DFT results

Formula, Symmetry, System, Theory, Volume [Å³/atom]
MgAgInSe2S, P1, -, DFT-PBEsol, 25.7
SbTeSe₄, C2/c, "(001) biaxial strain, ε = +0.75%", rev-vdW-DF2, 27.1